Calculated properties

The etch step (*O)3Si(OH) + HF(g) + H2O(g) → (*O)3SiF + H2O(g) + H2O(g) (HF replacing OH, with H2O as the proton's relay) on amorphous SiO2 surface with 1.4 free OH/nm² (Si center with Si-O distances of 1.62, 1.64, 1.64 and 1.66 Å before reaction, 1.62 Å bond cleaved, 1.45 nm² simulation cell) was studied in HSE06-D3(BJ)//r²SCAN+rVV10 (remark: not checked against measurements; a lower adsorbed state, with the proton already passed, may exist; one patch of a glass that a learned potential made; one site of one small amorphous model; the surface is metastable, as it has a lower form), where its E_coads (both molecules before reaction, negative when bound) equals -0.99 eV.

The etch step (*Ge)(*Si)(*SiH)SiF + HF(g) + H2O(g) → (*Ge)(*Si)SiF2 + *SiH2 + H2O(g) (HF breaking the Si-Si dimer bond, with H2O as the proton's relay; Ge in place of one of the site's Si neighbours) on dimer-reconstructed Si(100)-(2×1) surface with each dimer atom capped by one H (1.18 nm² surface cell) was studied in HSE06-D3(BJ)//r²SCAN+rVV10 (remark: not checked against measurements), where its E_coads of both molecules before reaction (negative if bound) equals -0.73 eV, its energy of the separated products relative to the separated reactants equals -1.38 eV, its E(adsorbed products) − E(separated reactants) equals -1.58 eV and its ΔE_des of the gaseous product equals 0.19 eV.

Within HSE06-D3(BJ)//r²SCAN+rVV10 with a ωB97M-V cluster correction, the etch step (*N)SiF3 + HF(g) + NH3(g) → *NH + NH3(g) + SiF4(g) (HF breaking the last Si-N back bond, with NH3 as the proton's relay; once the site has reacted with 2 HF) on β-phase Si3N4 (0001) surface functionalized with OH at 6.0 groups/nm² and NH at 6.0 groups/nm² (1.50 nm² surface cell) (remark: not checked against measurements; a lower adsorbed state, with the proton already passed, may exist; a proton is already shared or passed in the adsorbed state; the surface is metastable, as it has a lower form) is found to have an E_coads (both molecules before reaction, negative when bound) of -1.42 eV.